Computed values

formula	space group	system	theory	remark	result	expt.
Li2BaSrH6	P4/mmm	O substituting for H (site 3 of 3), 8.33% O	HSE	doubtful: the moment doesn't fit the electron count, so bands are partly filled on this k-mesh	calculated maximum gap around the Fermi energy 2.771 eV; calculated HOMO-LUMO energy gap ΔE$_{HL}$ 0.000 eV; net spin magnetisation per cell 0.750 μB; maximum local spin moment 0.229 μB	-
gamma-germanium nitride	Fd-3m	carbon substituting for nitrogen, 1 of 16 replaced	LDA	doubtful: the cell isn't fully relaxed	calculated maximum gap around the Fermi energy 1.396 eV; calculated HOMO-LUMO energy gap ΔE$_{HL}$ 0.000 eV	-
Ge$_2$Sc$_2$Te$_5$	P-3m1	neutral interstitial tellurium, simulation box of 36 atoms	rVV10	doubtful: the moment doesn't fit the electron count, so bands are partly filled on this k-mesh	calculated maximum gap around the Fermi energy 0.218 eV; calculated HOMO-LUMO energy gap ΔE$_{HL}$ 0.000 eV	-
SnSi$_5$C$_6$	P3m1	nitrogen substituting for carbon (site 6 of 6), 1 of 24 replaced	SCAN	doubtful	calculated maximum gap around the Fermi energy 0.526 eV	-
BiSbSe$_2$Te	R3m	-	r2SCAN0	-	calculated maximum gap around the Fermi energy 1.683 eV; calculated HOMO-LUMO energy gap ΔE$_{HL}$ 1.683 eV	BiSbSe2Te (phase not stated): band gap = 0.3 eV (single crystal, approximate, bulk gap of topological insulator)
Ga$_4$TeSe$_2$S	P3m1	-	HSE06+D3(BJ)	-	calculated maximum gap around the Fermi energy 1.147 eV; calculated HOMO-LUMO energy gap ΔE$_{HL}$ 1.147 eV	-
Al$_3$AsSb$_2$	P3m1	germanium substituting for antimony (site 2 of 2), 12.5% Ge-doped	GGA-PBEsol	-	calculated maximum gap around the Fermi energy 0.435 eV; calculated HOMO-LUMO energy gap ΔE$_{HL}$ 0.000 eV	-
GeSiO$_4$	C222$_1$	-	HSE06+D3(BJ)	-	calculated maximum gap around the Fermi energy 6.307 eV; calculated HOMO-LUMO energy gap ΔE$_{HL}$ 6.307 eV	-
ScAlTa$_2$O$_8$	Imm2	-	mBJ	-	calculated maximum gap around the Fermi energy 4.163 eV; calculated HOMO-LUMO energy gap ΔE$_{HL}$ 4.163 eV	-
InGa$_3$P$_2$As$_2$	Pmm2	neutral vacant gallium site (next to 2 As and 2 P), 32-atom supercell at +1% (001) epitaxial strain, {001} in tetragonal indexing	GGA-PBE	-	calculated maximum gap around the Fermi energy 0.643 eV; calculated HOMO-LUMO energy gap ΔE$_{HL}$ 0.000 eV	-
Li2MnF6	P42/mnm	-	GGA-PBEsol	-	calculated maximum gap around the Fermi energy 2.265 eV; calculated HOMO-LUMO energy gap ΔE$_{HL}$ 2.265 eV	-
Cd$_3$SSe$_2$	Cm	neutral vacant sulfur site (site 2 of 2), simulation box of 24 atoms	LDA	-	calculated maximum gap around the Fermi energy 0.994 eV; calculated HOMO-LUMO energy gap ΔE$_{HL}$ 0.994 eV	-